{"compound": "amorphous indium gallium zinc oxide with an atomic ratio of In:Ga:Zn = 3:1:2", "system": "O atom (bonded to 2 In and 1 Zn; 2.72 Å from the defect) at an O vacancy holding two H (charge 0; as two H on metals; the missing O was bonded to 2 In, 1 Ga and 1 Zn; nearest metals In at 2.1 Å, In at 2.1 Å, Ga at 2.3 Å, Zn at 2.8 Å and Ga at 3.3 Å)", "method": "r²SCAN", "remark": "such values missed their lab check; a learned potential made the glass; includes a lasting rearrangement of the glass", "C_Q(¹⁷O) [MHz]": 3.18, "ηQ": 0.77}
{"compound": "a-InGaZnO4 (low density, 5.24 g/cc)", "system": "O atom (bonded to 3 In at 2.03 to 2.09 Å), defect-free, quenched sample 6", "method": "HSE06 on r2SCAN geometries", "remark": "such values missed their lab check; a learned potential made the glass", "C_Q(¹⁷O) [MHz]": 6.03}
{"compound": "amorphous indium gallium zinc oxide with an atomic ratio of In:Ga:Zn = 1:1:2", "system": "O atom (bonded to 1 In, 1 Ga and 2 Zn; 2.44 Å from the defect) at an O vacancy (charge +2; the missing O was bonded to 1 In, 1 Ga and 2 Zn; nearest metals Zn at 2.4 Å, In at 2.4 Å, Zn at 2.6 Å, Ga at 2.8 Å and Ga at 3.6 Å)", "method": "HSE06 on r2SCAN geometries", "remark": "such values missed their lab check; a learned potential made the glass; includes a lasting rearrangement of the glass; the sign means little, as η is near 1", "C_Q(¹⁷O) [MHz]": -2.03}
{"compound": "amorphous indium gallium zinc oxide with an atomic ratio of In:Ga:Zn = 1:2:1", "system": "O atom (bonded to 1 Ga and 2 Zn at 1.85 to 1.97 Å), defect-free, quenched sample 3", "method": "r2SCAN with semicore states", "remark": "such values missed their lab check; a learned potential made the glass", "C_Q(¹⁷O) [MHz]": 5.15}
{"compound": "amorphous indium gallium zinc oxide with an atomic ratio of In:Ga:Zn = 10:1:1", "system": "O atom (bonded to 4 In; 3.20 Å from the defect) at an O vacancy holding one H (charge +1; as H on metal; the missing O was bonded to 4 In; nearest metals In at 2.2 Å, In at 2.2 Å, In at 2.3 Å, In at 2.3 Å and In at 3.4 Å)", "method": "LAK on r2SCAN geometries", "remark": "such values missed their lab check; a learned potential made the glass", "C_Q(¹⁷O) [MHz]": 1.74}
{"compound": "amorphous indium gallium zinc oxide with an atomic ratio of In:Ga:Zn = 1:3:6", "system": "O atom (bonded to 1 Ga and 2 Zn at 1.80 to 1.96 Å), defect-free, quenched sample 3", "method": "LAK on r2SCAN geometries", "remark": "such values missed their lab check; a learned potential made the glass", "C_Q(¹⁷O) [MHz]": 3.80}
{"compound": "indium zinc oxide (amorphous, 5 In per 1 Zn)", "system": "O atom (bonded to 2 In and 1 Zn; 3.03 Å from the defect) at an O vacancy holding one H (charge +1; as H on metal; the missing O was bonded to 4 In and 1 Zn; nearest metals Zn at 1.9 Å, In at 2.4 Å, In at 2.6 Å, In at 2.8 Å and In at 2.8 Å)", "method": "LAK on r2SCAN geometries", "remark": "such values missed their lab check; a learned potential made the glass", "C_Q(¹⁷O) [MHz]": 4.61}
{"compound": "indium zinc oxide (amorphous, 1 In per 2 Zn)", "system": "O atom (bonded to 1 In and 3 Zn at 1.95 to 2.13 Å), defect-free, quenched sample 1", "method": "r²SCAN", "remark": "such values missed their lab check; a learned potential made the glass", "C_Q(¹⁷O) [MHz]": 2.09, "ηQ": 0.38}